First-principles data

[r2SCAN] NaTlO2 in I41/amd, (101) surface, 8.5 Å film: ionization energy = 4.89 eV
[SCAN+rVV10] orthorhombic Ba2MgAs2 in Cmc21, orthorhombic, (100) facet, film 4.5 angstroms in thickness: ionization energy = 2.55 eV
[LDA] tetragonal HgP2 in P43212, tetragonal, (001) facet, film 4.9 angstroms in thickness: ionization energy = 4.87 eV
[r2SCAN] SrMg2I6, Cl substituting for I (next to 2 Mg and 1 Sr) in a sheet, 1 in 18: ionization energy = 6.83 eV
[r2SCAN] monoclinic IrBiSe in P21/c, monoclinic, (100) facet, film 12.7 angstroms in thickness: ionization energy = 4.47 eV
[HSE06] monoclinic strontium selenite in P21/m, monoclinic, (100) facet, film 8.4 angstroms in thickness: ionization energy = 6.11 eV
[PBEsol] tetragonal Ra2GeO4 in I4/mmm, tetragonal, (001) facet, film 20.0 angstroms in thickness: ionization energy = 2.90 eV
[rev-vdW-DF2] monoclinic W2S3Se in P21/m, monoclinic, ultrathin sheet, 2 layers thick: ionization energy = 5.13 eV
[PBEsol] tetragonal BeCu2Br4 in I-42m, tetragonal, (100) facet, film 5.6 angstroms in thickness: ionization energy = 5.65 eV
[HISS] Lu2S2Te in Immm, (010) surface, 7.8 Å film: ionization energy = 6.17 eV
[r2SCAN] Te2As2Se, ultrathin sheet: ionization energy = 5.05 eV
[SG4] orthorhombic CsHg2GaSe4 in I222, orthorhombic, (001) facet, film 13.7 angstroms in thickness: ionization energy = 5.42 eV
[HSE06] monoclinic In2Al3P4Sb in Cm, monoclinic, (010) facet, film 4.1 angstroms in thickness: ionization energy = 6.01 eV
[HSE06] orthorhombic Ca2CdSb2 in Cmc21, orthorhombic, (010) facet, film 8.6 angstroms in thickness: ionization energy = 3.48 eV
[HSE06] PdSnSe4, neutral Se-on-Sn antisite in a sheet, 36-atom cell: ionization energy = 6.16 eV
[HSE06+D3] monoclinic Hf2ZrS4Se2 in C2, monoclinic, ultrathin sheet, 1-layer slab: ionization energy = 6.69 eV